Relaxed structures from a DFT study of the reaction La-O-H* + InMe3 → La-O-InMe2* + CH4 (next cycle's ligand exchange; following O-H* + LaCp3 → O-La(C5H5)2* + CpH and then O-La(C5H5)2* + H2O → O-La(C5H5)(OH)* + CpH and then O-La(C5H5)(OH)* + H2O → O-La(OH)2* + CpH; the grafted La is bonded to two O and two OH of the surface) on α-cristobalite SiO2(101) with 4.9 single silanols per nm²

They can include metastable forms, forms that only their symmetry keeps from distorting, and reference structures, such as a clean host or a free molecule. Many lattices were held, and may come from another functional. Learned potentials proposed many of the starting structures, and made any amorphous part.

A slab (3 C, 26 H, 1 In, 1 La, 66 O and 32 Si atoms), relaxed in r2SCAN+rVV10 with the first 40 atoms held:
129
Lattice="12.8567 0 0 -2.0524 12.6918 0 0 0 27.5" pbc="T T F"
H 7.08 2.814 6
H 3.353 5.987 6
H -0.375 9.16 6
H 8.755 12.333 6
H 1.73 0.184 6.474
H 10.859 3.357 6.474
H 7.132 6.53 6.474
H 3.405 9.703 6.474
O 5.86 1.102 7.332
O 2.133 4.275 7.332
O 11.262 7.448 7.332
O 7.535 10.621 7.332
Si 6.589 2.542 7.355
Si 2.862 5.715 7.355
Si -0.866 8.888 7.355
Si 8.264 12.061 7.355
Si 2.254 0.294 7.843
O 9.266 0.518 7.774
Si 11.383 3.467 7.843
O 5.539 3.691 7.774
Si 7.656 6.64 7.843
O 1.812 6.864 7.774
Si 3.929 9.813 7.843
O 10.942 10.037 7.774
O 0 2.816 7.898
O 9.129 5.989 7.898
O 5.402 9.162 7.898
O 1.675 12.335 7.898
Si 5.232 0.017 8.345
O 2.383 1.84 8.29
Si 1.505 3.19 8.345
O 11.512 5.013 8.29
Si 10.634 6.363 8.345
O 7.785 8.186 8.29
Si 6.907 9.536 8.345
O 4.058 11.358 8.29
O 7.806 2.577 8.414
O 4.078 5.75 8.414
O 0.351 8.923 8.414
O 9.48 12.096 8.414
Si 9.11 1.723 8.844
Si 5.38 4.893 8.849
Si 10.774 11.235 8.848
O 10.41 2.678 8.867
O 6.679 5.852 8.864
Si 1.65 8.063 8.855
O 2.952 9.022 8.865
O -0.774 12.186 8.869
O 5.276 0.621 9.847
O 1.531 3.81 9.838
O 10.669 7.018 9.816
O 6.887 10.187 9.832
O 8.941 1.141 10.343
O 5.21 4.294 10.336
O 1.465 7.464 10.342
O 10.504 10.644 10.324
O 9.196 5.344 11.195
Si 9.994 6.753 11.25
Si 4.54 0.407 11.263
O 0.116 2.121 11.254
Si 0.89 3.549 11.296
O 5.452 8.545 11.282
Si 6.262 9.94 11.297
O 1.709 11.688 11.267
O 3.59 1.662 11.582
O -0.143 4.747 11.643
O 8.966 7.95 11.592
O 5.263 11.155 11.715
Si 11.059 10.799 11.835
Si 9.446 1.389 11.86
Si 5.689 4.532 11.864
Si 1.944 7.687 11.876
O -0.34 10.134 11.942
O 10.889 0.73 12.14
O 7.16 3.907 12.126
O 3.413 7.062 12.123
O 9.572 2.952 12.226
O 5.825 6.106 12.195
O 2.061 9.253 12.228
O -1.649 12.358 12.238
Si 8.704 4.31 12.346
Si 12.456 1.061 12.372
O 2.028 3.56 12.443
O 11.147 6.745 12.381
Si 4.953 7.453 12.384
O 7.446 9.954 12.399
Si 1.161 10.595 12.365
O 5.677 0.397 12.463
O 8.342 0.671 12.811
Si 3.387 2.737 12.813
O 4.636 3.783 12.822
Si -0.377 5.904 12.756
O 0.892 6.901 12.827
Si 8.75 9.062 12.751
O 10.038 10.037 12.839
Si 5.043 12.35 12.764
O 8.938 4.999 13.808
O 1.232 11.212 13.83
O -0.171 1.683 13.855
O 5.161 8.056 13.877
H 9.849 4.961 14.139
H 0.744 1.761 14.16
O 3.273 1.976 14.201
O -0.757 5.254 14.201
H 6.073 8.093 14.195
O 8.403 8.334 14.166
H 8.736 7.436 14.29
O 4.731 11.866 14.312
H -0.209 4.548 14.561
H 10.412 0.026 14.846
H 5.444 11.454 14.813
H -0.216 11.622 14.919
La 4.318 0.142 15.055
H 9.055 11.119 15.204
C 8.712 12.06 15.642
O -0.363 12.238 15.672
H 12.084 2.978 16.27
H 7.882 11.833 16.32
H 0.959 2.572 16.369
H -0.145 11.739 16.476
In 12.37 0.287 16.793
C -0.023 2.413 16.827
O 2.304 12.444 17.16
H 0.022 2.795 17.849
H 2.251 12.391 18.115
H -1.671 10.71 18.195
C -1.688 11.78 18.421
H -0.673 12.103 18.68
H 10.559 11.909 19.321

A slab (3 C, 26 H, 1 In, 1 La, 66 O and 32 Si atoms), relaxed in r2SCAN+rVV10 with the first 40 atoms held:
129
Lattice="12.8567 0 0 -2.0524 12.6918 0 0 0 27.5" pbc="T T F"
H 7.08 2.814 6
H 3.353 5.987 6
H -0.375 9.16 6
H 8.755 12.333 6
H 1.73 0.184 6.474
H 10.859 3.357 6.474
H 7.132 6.53 6.474
H 3.405 9.703 6.474
O 5.86 1.102 7.332
O 2.133 4.275 7.332
O 11.262 7.448 7.332
O 7.535 10.621 7.332
Si 6.589 2.542 7.355
Si 2.862 5.715 7.355
Si -0.866 8.888 7.355
Si 8.264 12.061 7.355
Si 2.254 0.294 7.843
O 9.266 0.518 7.774
Si 11.383 3.467 7.843
O 5.539 3.691 7.774
Si 7.656 6.64 7.843
O 1.812 6.864 7.774
Si 3.929 9.813 7.843
O 10.942 10.037 7.774
O 0 2.816 7.898
O 9.129 5.989 7.898
O 5.402 9.162 7.898
O 1.675 12.335 7.898
Si 5.232 0.017 8.345
O 2.383 1.84 8.29
Si 1.505 3.19 8.345
O 11.512 5.013 8.29
Si 10.634 6.363 8.345
O 7.785 8.186 8.29
Si 6.907 9.536 8.345
O 4.058 11.358 8.29
O 7.806 2.577 8.414
O 4.078 5.75 8.414
O 0.351 8.923 8.414
O 9.48 12.096 8.414
Si 10.776 11.234 8.844
Si 9.114 1.721 8.854
O 10.408 2.683 8.865
Si 5.378 4.892 8.854
O 6.68 5.85 8.863
Si 1.651 8.062 8.851
O 2.951 9.022 8.863
O -0.779 12.192 8.868
O 5.258 0.647 9.833
O 1.503 3.848 9.815
O 10.663 7.017 9.818
O 6.876 10.196 9.828
O 5.2 4.307 10.347
O 1.474 7.438 10.327
O 10.521 10.616 10.312
O 9.006 1.145 10.369
O 9.163 5.385 11.216
Si 9.968 6.79 11.249
Si 4.529 0.475 11.262
O 0.086 2.219 11.302
Si 0.86 3.652 11.274
O 5.444 8.581 11.305
Si 6.243 9.985 11.299
O 1.684 11.766 11.295
O 3.57 1.74 11.547
O -0.175 4.85 11.599
O 8.954 8.005 11.567
O 5.248 11.203 11.704
Si 11.079 10.809 11.816
Si 9.446 1.415 11.907
Si 5.665 4.551 11.881
Si 1.953 7.723 11.851
O -0.32 10.168 11.968
O 7.137 3.931 12.148
O 3.407 7.083 12.142
O 2.093 9.297 12.118
O -1.659 12.391 12.141
O 9.545 2.989 12.239
O 5.81 6.128 12.199
O 10.908 0.824 12.297
O 5.685 0.504 12.427
Si 12.498 1.097 12.375
O 2.025 3.708 12.383
Si 8.676 4.344 12.363
O 11.107 6.797 12.399
Si 4.947 7.481 12.398
O 7.442 10.01 12.392
Si 1.196 10.627 12.379
Si -0.39 5.989 12.738
Si 8.745 9.112 12.733
O 8.341 0.673 12.833
Si 3.329 2.806 12.776
O 4.615 3.804 12.85
O 0.875 6.986 12.816
O 10.039 10.082 12.829
Si 4.999 12.388 12.774
O 8.914 5.033 13.826
O 0.121 1.63 13.872
H 1.096 1.811 13.938
O 5.164 8.075 13.895
O 1.332 11.144 13.861
O 3.02 2.04 14.132
O 8.405 8.373 14.146
H 9.822 4.989 14.159
O -0.72 5.309 14.186
H 6.08 8.104 14.205
H 8.732 7.471 14.256
O 4.622 11.873 14.282
H -0.035 4.782 14.608
H 8.646 12.134 14.63
H 5.209 11.279 14.757
La 4.031 0.192 15.178
H -0.423 11.552 15.33
H 9.516 10.909 15.576
C 9.095 11.916 15.601
O -0.327 12.374 15.831
In 12.697 0.644 16.03
H 8.321 11.959 16.369
H 1.254 2.866 16.538
H -0.46 3.222 16.876
C 0.338 2.487 16.998
O 4.972 0.365 17.107
H 5.328 0.398 17.996
H 0.518 2.341 18.064
H -1.365 11.834 18.426
H 10.046 10.812 18.621
H 9.905 12.574 18.819
C 10.554 11.71 18.97
H 10.77 11.62 20.034

A slab (3 C, 26 H, 1 In, 1 La, 66 O and 32 Si atoms), relaxed in r2SCAN+rVV10 with the first 40 atoms held:
129
Lattice="12.8567 0 0 -2.0524 12.6918 0 0 0 27.5" pbc="T T F"
H 7.08 2.814 6
H 3.353 5.987 6
H -0.375 9.16 6
H 8.755 12.333 6
H 1.73 0.184 6.474
H 10.859 3.357 6.474
H 7.132 6.53 6.474
H 3.405 9.703 6.474
O 5.86 1.102 7.332
O 2.133 4.275 7.332
O 11.262 7.448 7.332
O 7.535 10.621 7.332
Si 6.589 2.542 7.355
Si 2.862 5.715 7.355
Si -0.866 8.888 7.355
Si 8.264 12.061 7.355
Si 2.254 0.294 7.843
O 9.266 0.518 7.774
Si 11.383 3.467 7.843
O 5.539 3.691 7.774
Si 7.656 6.64 7.843
O 1.812 6.864 7.774
Si 3.929 9.813 7.843
O 10.942 10.037 7.774
O 0 2.816 7.898
O 9.129 5.989 7.898
O 5.402 9.162 7.898
O 1.675 12.335 7.898
Si 5.232 0.017 8.345
O 2.383 1.84 8.29
Si 1.505 3.19 8.345
O 11.512 5.013 8.29
Si 10.634 6.363 8.345
O 7.785 8.186 8.29
Si 6.907 9.536 8.345
O 4.058 11.358 8.29
O 7.806 2.577 8.414
O 4.078 5.75 8.414
O 0.351 8.923 8.414
O 9.48 12.096 8.414
Si 9.109 1.722 8.849
Si 10.78 11.238 8.85
O 10.408 2.678 8.865
Si 5.378 4.893 8.851
O 6.679 5.851 8.863
Si 1.646 8.065 8.853
O 2.954 9.017 8.868
O -0.772 12.191 8.865
O 5.283 0.625 9.841
O 1.538 3.828 9.825
O 10.648 7.01 9.822
O 6.904 10.152 9.843
O 5.194 4.305 10.339
O 1.408 7.499 10.345
O 10.569 10.654 10.338
O 8.94 1.149 10.353
O 0.051 2.168 11.213
O 9.163 5.378 11.244
Si 4.558 0.426 11.263
Si 0.86 3.575 11.263
Si 9.978 6.78 11.267
O 5.415 8.563 11.332
Si 6.275 9.931 11.31
O 1.743 11.689 11.271
O 3.571 1.661 11.541
O -0.16 4.789 11.58
O 8.975 7.997 11.608
O 5.279 11.171 11.655
Si 9.424 1.404 11.878
Si 5.644 4.525 11.879
Si 1.907 7.672 11.875
Si 11.07 10.872 11.862
O 3.374 7.022 12.035
O 7.12 3.911 12.131
O -0.325 10.218 12.066
O 10.873 0.768 12.173
O 9.528 2.97 12.243
O 5.774 6.098 12.236
O -1.643 12.441 12.213
O 2.043 9.233 12.288
O 5.706 0.434 12.442
Si 12.438 1.125 12.367
O 1.987 3.562 12.417
Si 8.656 4.327 12.371
O 11.142 6.766 12.387
Si 4.894 7.444 12.383
O 7.437 9.938 12.427
Si 1.209 10.615 12.369
Si -0.401 5.893 12.741
Si 5.046 12.325 12.746
O 8.327 0.672 12.828
Si 3.332 2.716 12.781
O 4.578 3.767 12.811
O 0.871 6.891 12.843
Si 8.783 9.099 12.788
O 10.018 10.141 12.838
O -0.148 1.791 13.83
O 1.442 11.354 13.793
O 8.84 4.982 13.854
O 5.056 8.094 13.865
H 0.771 1.744 14.139
O 3.184 1.92 14.146
O -0.759 5.157 14.149
H 9.75 5.038 14.182
O 8.663 8.396 14.237
O 4.754 11.717 14.243
H -0.385 4.281 14.301
H 8.431 7.462 14.269
H 4.874 10.771 14.397
H 7.466 2.027 14.631
H 5.148 7.454 14.589
H 1.507 10.975 14.725
H 6.348 5.643 14.919
O 6.604 1.969 15.053
H 4.619 5.228 15.124
La 4.751 0.596 15.158
C 5.574 5.362 15.638
O 2.055 11.406 16.219
H 5.482 6.143 16.401
In 6.206 3.506 16.621
H 3.523 2.328 16.844
H 1.956 10.805 16.959
H 8.875 3.71 17.209
C 4.459 2.31 17.424
H 4.642 1.287 17.791
C 8.018 3.387 17.806
H 8.196 2.362 18.139
H 4.22 2.87 18.334
H 7.961 4.031 18.687

A slab (3 C, 26 H, 1 In, 1 La, 66 O and 32 Si atoms), relaxed in r2SCAN+rVV10 with the first 40 atoms held:
129
Lattice="12.8567 0 0 -2.0524 12.6918 0 0 0 27.5" pbc="T T F"
H 7.08 2.814 6
H 3.353 5.987 6
H -0.375 9.16 6
H 8.755 12.333 6
H 1.73 0.184 6.474
H 10.859 3.357 6.474
H 7.132 6.53 6.474
H 3.405 9.703 6.474
O 5.86 1.102 7.332
O 2.133 4.275 7.332
O 11.262 7.448 7.332
O 7.535 10.621 7.332
Si 6.589 2.542 7.355
Si 2.862 5.715 7.355
Si -0.866 8.888 7.355
Si 8.264 12.061 7.355
Si 2.254 0.294 7.843
O 9.266 0.518 7.774
Si 11.383 3.467 7.843
O 5.539 3.691 7.774
Si 7.656 6.64 7.843
O 1.812 6.864 7.774
Si 3.929 9.813 7.843
O 10.942 10.037 7.774
O 0 2.816 7.898
O 9.129 5.989 7.898
O 5.402 9.162 7.898
O 1.675 12.335 7.898
Si 5.232 0.017 8.345
O 2.383 1.84 8.29
Si 1.505 3.19 8.345
O 11.512 5.013 8.29
Si 10.634 6.363 8.345
O 7.785 8.186 8.29
Si 6.907 9.536 8.345
O 4.058 11.358 8.29
O 7.806 2.577 8.414
O 4.078 5.75 8.414
O 0.351 8.923 8.414
O 9.48 12.096 8.414
Si 9.109 1.721 8.849
O 10.407 2.68 8.865
Si 5.38 4.895 8.854
O 6.681 5.852 8.862
Si 1.65 8.065 8.855
O 2.954 9.02 8.864
Si 10.778 11.236 8.854
O -0.776 12.193 8.865
O 5.261 0.639 9.834
O 1.521 3.815 9.833
O 10.639 6.992 9.83
O 6.91 10.197 9.819
O 8.938 1.141 10.347
O 1.45 7.487 10.348
O 10.56 10.651 10.344
O 5.217 4.332 10.358
Si 4.498 0.428 11.236
O 5.435 8.537 11.213
O 1.636 11.725 11.227
O 0.016 2.183 11.25
Si 0.837 3.584 11.274
O 9.121 5.376 11.263
Si 9.95 6.772 11.266
Si 6.23 9.947 11.254
O 3.567 1.705 11.537
O -0.167 4.816 11.583
O 8.952 8.002 11.582
O 5.2 11.147 11.61
Si 9.381 1.38 11.886
Si 5.625 4.571 11.907
Si 1.9 7.74 11.886
Si 11.042 10.862 11.878
O 3.371 7.122 12.148
O -0.362 10.223 12.119
O 10.836 0.77 12.206
O 9.472 2.95 12.244
O 7.084 3.944 12.245
O 2.023 9.305 12.234
O -1.696 12.434 12.231
O 5.758 6.142 12.264
O 5.637 0.385 12.421
Si 12.4 1.126 12.394
O 1.962 3.577 12.433
Si 8.646 4.326 12.409
O 11.103 6.77 12.401
Si 4.914 7.515 12.368
O 7.384 9.971 12.386
Si 1.173 10.682 12.413
Si -0.409 5.93 12.735
Si 8.709 9.11 12.741
Si 4.984 12.294 12.724
O 8.277 0.616 12.792
Si 3.317 2.742 12.787
O 4.549 3.811 12.83
O 0.841 6.952 12.829
O 9.975 10.11 12.844
O 5.14 8.243 13.815
O 1.425 11.345 13.836
O -0.171 1.774 13.863
O 8.915 4.978 13.879
H 0.756 1.744 14.147
O 3.165 1.927 14.145
H 6.447 2.565 14.089
H 9.833 4.942 14.19
O -0.748 5.201 14.155
H 6.045 8.211 14.158
O 8.349 8.377 14.15
H 4.75 10.64 14.227
O 4.697 11.608 14.197
H -0.316 4.358 14.335
H 8.733 7.508 14.32
O 6.254 1.879 14.737
La 4.557 0.363 15.004
H 0.513 11.242 15.442
H 9.832 1.702 15.485
H 9.12 0.085 15.618
C 9.27 1.032 16.141
O 0.648 11.739 16.279
H 7.133 4.621 16.553
In 7.353 1.908 16.657
H -0.017 11.472 16.917
H 9.874 0.849 17.033
H 3.864 12.044 17.191
C 6.973 3.921 17.377
C 5.897 0.393 17.554
H 4.846 0.688 17.714
H 5.942 4.025 17.724
H 7.642 4.197 18.194
H 6.296 0.321 18.572

A slab (3 C, 26 H, 1 In, 1 La, 66 O and 32 Si atoms), relaxed in r2SCAN+rVV10 with the first 40 atoms held:
129
Lattice="12.8567 0 0 -2.0524 12.6918 0 0 0 27.5" pbc="T T F"
H 7.08 2.814 6
H 3.353 5.987 6
H -0.375 9.16 6
H 8.755 12.333 6
H 1.73 0.184 6.474
H 10.859 3.357 6.474
H 7.132 6.53 6.474
H 3.405 9.703 6.474
O 5.86 1.102 7.332
O 2.133 4.275 7.332
O 11.262 7.448 7.332
O 7.535 10.621 7.332
Si 6.589 2.542 7.355
Si 2.862 5.715 7.355
Si -0.866 8.888 7.355
Si 8.264 12.061 7.355
Si 2.254 0.294 7.843
O 9.266 0.518 7.774
Si 11.383 3.467 7.843
O 5.539 3.691 7.774
Si 7.656 6.64 7.843
O 1.812 6.864 7.774
Si 3.929 9.813 7.843
O 10.942 10.037 7.774
O 0 2.816 7.898
O 9.129 5.989 7.898
O 5.402 9.162 7.898
O 1.675 12.335 7.898
Si 5.232 0.017 8.345
O 2.383 1.84 8.29
Si 1.505 3.19 8.345
O 11.512 5.013 8.29
Si 10.634 6.363 8.345
O 7.785 8.186 8.29
Si 6.907 9.536 8.345
O 4.058 11.358 8.29
O 7.806 2.577 8.414
O 4.078 5.75 8.414
O 0.351 8.923 8.414
O 9.48 12.096 8.414
Si 9.111 1.724 8.842
Si 5.38 4.892 8.849
O 10.408 2.682 8.864
O 6.678 5.852 8.862
Si 1.65 8.064 8.855
O 2.952 9.021 8.866
Si 10.777 11.236 8.852
O -0.774 12.189 8.866
O 5.265 0.628 9.843
O 1.531 3.817 9.831
O 10.649 7.008 9.823
O 6.884 10.18 9.83
O 8.953 1.14 10.337
O 5.216 4.283 10.333
O 1.451 7.483 10.348
O 10.544 10.655 10.341
O 0.056 2.162 11.243
O 9.122 5.392 11.227
O 1.67 11.7 11.23
Si 4.514 0.42 11.253
Si 0.858 3.574 11.276
Si 9.957 6.782 11.257
O 5.415 8.564 11.291
Si 6.225 9.961 11.287
O 3.56 1.676 11.557
O -0.165 4.789 11.585
O 8.963 8.009 11.585
O 5.226 11.189 11.646
Si 9.421 1.408 11.861
Si 5.648 4.54 11.872
Si 1.912 7.694 11.889
Si 11.035 10.854 11.872
O 3.379 7.077 12.138
O -0.366 10.194 12.072
O 10.863 0.774 12.191
O 9.53 2.979 12.203
O 7.113 3.914 12.194
O 5.785 6.117 12.174
O -1.674 12.42 12.236
O 2.018 9.264 12.256
Si 1.164 10.63 12.349
Si 12.43 1.117 12.391
O 1.986 3.576 12.431
Si 8.664 4.333 12.369
O 11.111 6.757 12.391
Si 4.923 7.467 12.392
O 7.4 9.984 12.398
O 5.638 0.382 12.454
Si -0.412 5.904 12.735
Si 5.018 12.347 12.747
O 8.307 0.681 12.781
Si 3.337 2.738 12.796
O 4.58 3.794 12.812
O 0.847 6.915 12.829
Si 8.714 9.109 12.752
O 9.984 10.106 12.849
O 8.901 4.986 13.842
O 1.4 11.379 13.758
O -0.157 1.772 13.858
O 5.122 8.045 13.889
H 0.758 1.719 14.174
O 3.208 1.955 14.172
H 9.801 4.927 14.197
O -0.764 5.179 14.152
H 6.028 8.162 14.203
O 8.36 8.372 14.158
H 6.744 2.675 14.258
H -0.33 4.338 14.341
H 8.734 7.498 14.321
O 4.766 11.765 14.261
H 1.244 11.111 14.75
O 6.487 1.995 14.89
H 5.533 11.798 14.859
H 7.441 12.649 15.007
La 4.703 0.526 15.122
C 7.115 12.616 16.052
O 1.497 11.546 16.175
H 6.727 11.614 16.283
In 7.813 1.572 16.612
H 10.074 0.026 16.656
H 7.973 4.295 16.652
H 9.612 3.643 16.842
H 1.273 10.968 16.905
C 8.571 3.528 17.151
H 3.643 12.438 17.573
C 6.033 0.779 17.743
H 5.151 1.44 17.752
H 8.514 3.693 18.229
H 6.375 0.778 18.783

A slab (3 C, 26 H, 1 In, 1 La, 66 O and 32 Si atoms), relaxed in r2SCAN+rVV10 with the first 40 atoms held:
129
Lattice="12.8567 0 0 -2.0524 12.6918 0 0 0 27.5" pbc="T T F"
H 7.08 2.814 6
H 3.353 5.987 6
H -0.375 9.16 6
H 8.755 12.333 6
H 1.73 0.184 6.474
H 10.859 3.357 6.474
H 7.132 6.53 6.474
H 3.405 9.703 6.474
O 5.86 1.102 7.332
O 2.133 4.275 7.332
O 11.262 7.448 7.332
O 7.535 10.621 7.332
Si 6.589 2.542 7.355
Si 2.862 5.715 7.355
Si -0.866 8.888 7.355
Si 8.264 12.061 7.355
Si 2.254 0.294 7.843
O 9.266 0.518 7.774
Si 11.383 3.467 7.843
O 5.539 3.691 7.774
Si 7.656 6.64 7.843
O 1.812 6.864 7.774
Si 3.929 9.813 7.843
O 10.942 10.037 7.774
O 0 2.816 7.898
O 9.129 5.989 7.898
O 5.402 9.162 7.898
O 1.675 12.335 7.898
Si 5.232 0.017 8.345
O 2.383 1.84 8.29
Si 1.505 3.19 8.345
O 11.512 5.013 8.29
Si 10.634 6.363 8.345
O 7.785 8.186 8.29
Si 6.907 9.536 8.345
O 4.058 11.358 8.29
O 7.806 2.577 8.414
O 4.078 5.75 8.414
O 0.351 8.923 8.414
O 9.48 12.096 8.414
Si 9.109 1.722 8.849
Si 10.78 11.238 8.849
O 10.408 2.678 8.865
Si 5.378 4.893 8.851
O 6.679 5.852 8.865
Si 1.647 8.065 8.852
O 2.955 9.018 8.869
O -0.772 12.191 8.866
O 5.286 0.626 9.84
O 1.538 3.83 9.824
O 10.646 7.008 9.823
O 6.901 10.151 9.844
O 5.19 4.304 10.338
O 1.412 7.497 10.344
O 10.569 10.653 10.336
O 8.942 1.145 10.352
O 0.05 2.173 11.213
Si 4.56 0.428 11.262
Si 0.859 3.579 11.262
O 9.16 5.381 11.251
Si 9.977 6.781 11.27
O 5.419 8.56 11.338
Si 6.275 9.93 11.313
O 1.748 11.689 11.27
O 3.57 1.66 11.536
O -0.158 4.793 11.58
O 8.976 8 11.613
O 5.277 11.169 11.661
Si 9.426 1.402 11.876
Si 5.644 4.519 11.877
Si 1.91 7.672 11.874
Si 11.074 10.874 11.859
O 3.376 7.02 12.038
O 7.119 3.902 12.125
O -0.322 10.218 12.061
O 10.876 0.767 12.174
O 9.532 2.969 12.235
O 5.774 6.091 12.239
O -1.637 12.444 12.205
O 2.047 9.234 12.282
O 5.707 0.439 12.443
Si 12.441 1.126 12.365
O 1.989 3.567 12.413
Si 8.654 4.321 12.371
O 11.143 6.767 12.389
Si 4.897 7.438 12.386
O 7.439 9.939 12.428
Si 1.211 10.614 12.365
Si -0.399 5.896 12.743
Si 5.046 12.328 12.748
O 8.33 0.671 12.828
Si 3.33 2.715 12.777
O 4.58 3.759 12.812
O 0.872 6.896 12.842
Si 8.788 9.106 12.791
O 10.022 10.147 12.838
O -0.141 1.787 13.83
O 1.443 11.35 13.791
O 8.826 4.964 13.859
O 5.066 8.081 13.871
H 0.781 1.743 14.131
O 3.173 1.916 14.14
H 9.735 5.053 14.182
O -0.75 5.162 14.153
O 8.687 8.414 14.247
O 4.749 11.728 14.247
H -0.38 4.284 14.302
H 8.348 7.515 14.299
H 4.886 10.787 14.414
H 5.134 7.436 14.594
H 1.499 10.966 14.719
H 7.47 2.04 14.771
H 6.32 5.578 14.945
O 6.581 1.978 15.134
La 4.735 0.594 15.165
H 4.576 5.244 15.171
C 5.539 5.354 15.677
O 2.046 11.404 16.224
H 5.487 6.161 16.415
In 6.104 3.499 16.701
H 3.424 2.302 16.812
H 1.934 10.816 16.972
C 4.336 2.291 17.427
H 8.723 3.773 17.491
H 4.519 1.268 17.793
C 7.84 3.374 17.996
H 8.04 2.336 18.271
H 4.06 2.843 18.331
H 7.687 3.949 18.912

A slab (17 H, 1 La, 66 O and 32 Si atoms), relaxed in r2SCAN+rVV10 with the first 40 atoms held:
116
Lattice="12.8567 0 0 -2.0524 12.6918 0 0 0 27.5" pbc="T T F"
H 7.08 2.814 6
H 3.353 5.987 6
H -0.375 9.16 6
H 8.755 12.333 6
H 1.73 0.184 6.474
H 10.859 3.357 6.474
H 7.132 6.53 6.474
H 3.405 9.703 6.474
O 5.86 1.102 7.332
O 2.133 4.275 7.332
O 11.262 7.448 7.332
O 7.535 10.621 7.332
Si 6.589 2.542 7.355
Si 2.862 5.715 7.355
Si -0.866 8.888 7.355
Si 8.264 12.061 7.355
Si 2.254 0.294 7.843
O 9.266 0.518 7.774
Si 11.383 3.467 7.843
O 5.539 3.691 7.774
Si 7.656 6.64 7.843
O 1.812 6.864 7.774
Si 3.929 9.813 7.843
O 10.942 10.037 7.774
O 0 2.816 7.898
O 9.129 5.989 7.898
O 5.402 9.162 7.898
O 1.675 12.335 7.898
Si 5.232 0.017 8.345
O 2.383 1.84 8.29
Si 1.505 3.19 8.345
O 11.512 5.013 8.29
Si 10.634 6.363 8.345
O 7.785 8.186 8.29
Si 6.907 9.536 8.345
O 4.058 11.358 8.29
O 7.806 2.577 8.414
O 4.078 5.75 8.414
O 0.351 8.923 8.414
O 9.48 12.096 8.414
Si 9.106 1.72 8.85
Si 5.382 4.897 8.846
O 10.409 2.673 8.867
O 6.681 5.856 8.862
Si 1.65 8.063 8.854
O 2.952 9.022 8.865
Si 10.774 11.237 8.85
O -0.774 12.186 8.869
O 5.27 0.625 9.844
O 10.676 7.015 9.818
O 6.91 10.204 9.819
O 1.526 3.769 9.855
O 8.905 1.147 10.349
O 5.225 4.324 10.341
O 1.469 7.459 10.34
O 10.504 10.663 10.335
O 9.25 5.307 11.202
O 5.442 8.543 11.206
Si 4.539 0.434 11.267
O 0.08 2.132 11.346
Si 0.897 3.536 11.326
Si 10.012 6.736 11.254
Si 6.257 9.935 11.263
O 1.688 11.723 11.282
O 3.609 1.703 11.585
O -0.118 4.764 11.628
O 8.96 7.915 11.59
O 5.239 11.132 11.668
Si 9.411 1.352 11.873
Si 5.702 4.579 11.866
Si 1.944 7.701 11.873
Si 11.043 10.803 11.853
O -0.349 10.149 11.956
O 10.858 0.688 12.101
O 7.167 3.945 12.135
O 3.418 7.088 12.131
O 5.846 6.153 12.211
O 2.059 9.272 12.2
O 9.542 2.91 12.271
O -1.681 12.35 12.306
Si 12.406 1.048 12.433
Si 8.721 4.298 12.361
O 11.165 6.755 12.386
Si 4.958 7.493 12.352
O 7.427 9.925 12.381
Si 1.155 10.611 12.368
O 5.686 0.415 12.453
O 2.039 3.567 12.467
Si 8.733 9.035 12.737
Si 5.013 12.298 12.749
O 8.317 0.613 12.826
Si 3.42 2.775 12.824
O 4.631 3.862 12.814
Si -0.359 5.906 12.75
O 0.898 6.919 12.833
O 10.017 10.013 12.835
O 8.964 5.007 13.813
O 5.195 8.19 13.811
O 1.25 11.191 13.843
O -0.268 1.663 13.922
H 9.878 4.975 14.136
H 6.106 8.143 14.137
O 8.365 8.305 14.149
O 3.423 2.027 14.218
O -0.72 5.211 14.182
H 8.687 7.401 14.264
O 4.681 11.695 14.252
H -0.26 4.392 14.401
H 4.923 10.773 14.413
H 0.32 1.179 14.527
H -0.448 11.778 14.945
La 4.247 0.133 15.058
O -0.512 12.61 15.442
H -0.296 12.392 16.363
O 1.78 12.461 17.161
H 1.794 12.344 18.111
